First-principles data

formula; space group; case; functional; remark; surface energy [J/m²]
Li6AsSb; P-6m2; (11-20) facet, t_film = 9.0 Å; BLYP; doubtful: it includes the strain energy of another functional's geometry; 0.47
La3Pd; Cmcm; (110) surface, 3.7 Å film; PBEsol; -; 1.01
V3C (vanadium carbide); Cmcm; (010) facet, t_film = 12.6 Å; optPBE-vdW; doubtful: it includes the strain energy of another functional's geometry; 2.90
barium vanadium sulfide; C2221; (110) facet, t_film = 11.4 Å; r²SCAN; -; 0.27
CdHgS2; R3m; (11-20) surface, 8.3 Å film; LDA; doubtful: it includes the strain energy of another functional's geometry; 0.41
Ti2WNi intermetallic; P4/mmm; (110) facet, t_film = 6.6 Å; r2SCAN+rVV10; -; 2.76
MgSc4AgZn2; R-3m; (11-20) surface, 11.9 Å film; LDA; doubtful: it includes the strain energy of another functional's geometry; 1.58
MnCoPtAl; F-43m; (110) surface, 4.2 Å film; r²SCAN; -; 2.02
KHfO3 (potassium hafnium oxide); C2/c; (001) facet, t_film = 8.3 Å; r²SCAN; -; 1.04
AgAuS2 (silver gold sulfide); C2/m; (010) facet, t_film = 3.6 Å; LDA; doubtful: it includes the strain energy of another functional's geometry; 0.74
Ti2In intermetallic; P63/mmc; (11-20) facet, t_film = 9.4 Å; LDA; doubtful: it includes the strain energy of another functional's geometry; 1.78
HgIn4As4Se; R3m; (11-20) facet, t_film = 6.5 Å; AM05; doubtful: it includes the strain energy of another functional's geometry; 0.47
B5As3Sb2; C2; (100) surface, 3.9 Å film; PET-MAD-S 1.6 (machine-learned potential); -; 1.54
Ta6Mo intermetallic; R-3; (10-11) facet, t_film = 8.2 Å; HSE06; doubtful: it includes the strain energy of another functional's geometry; 3.02
Ta5W intermetallic; Cmmm; (010) facet, t_film = 13.8 Å; r2SCAN+SOC; doubtful: it includes the strain energy of another functional's geometry; 2.65
NaAgC2; P4/mmm; (110) surface, 10.5 Å film; HSE06; -; 0.15
Pd2Te; I4/mmm; (001) surface, 4.1 Å film; PET-MAD-S 1.6 (machine-learned potential); -; 1.25
Pd3Sb2 (palladium antimonide); Ibam; (010) facet, t_film = 21.7 Å; r²SCAN; -; 0.58
Mg2SeTe; P3m1; (11-20) facet, t_film = 6.6 Å; PBEsol; -; 0.39
MnFe2Pt intermetallic; I4/mmm; (100) facet, t_film = 5.4 Å; r²SCAN; "not the ground state; doubtful: it includes the strain energy of another functional's geometry"; 2.03
TiWMoAl intermetallic; F-43m; (110) facet, t_film = 4.4 Å; PBEsol; -; 2.33
TiPdAu2 intermetallic; Pmmn; (100) facet, t_film = 4.7 Å; WC; doubtful: it includes the strain energy of another functional's geometry; 1.61
Cu8Si; I4/mmm; (100) surface, 11.3 Å film; PET-OMat-S (machine-learned potential); -; 1.61
Ca2Mg3Ir intermetallic; P63/mmc; (10-10) facet, t_film = 5.1 Å; mBEEF; doubtful: it includes the strain energy of another functional's geometry; 0.70